Calculated properties

GW (G0W0@r2SCAN) predicts that monoclinic HgTl₂PbBr₄ (space group C2/m) has a computed energy band gap of 3.1 eV.